First-principles data

Formula; Case; Method; Cation energy change on optimisation from the neutral molecule's geometry [eV]; Energy of the relaxed anion relative to the anion at the neutral geometry [eV]
gaseous AlPhCl; name: chloro(phenyl)aluminium; ωB97M-V//ωB97X-D3(BJ); -0.92; -0.45